Computed values

With DFT-PBEsol, we obtain for Zr2CO (P4/mmm) a lowest optical phonon at the zone centre (negative if imaginary) of 187.7 cm⁻¹. With DFT-PBE, we obtain for Mg2ZnO3 (P-3m1) (+2% strain applied along the [0001] axis) a lowest optical phonon at the zone centre (negative if imaginary) of 121.5 cm⁻¹, a mean electronic relative permittivity of 3.770, a long-wavelength refractive index (mean over directions) of 1.942 and a birefringence (extraordinary less ordinary index) of -0.005.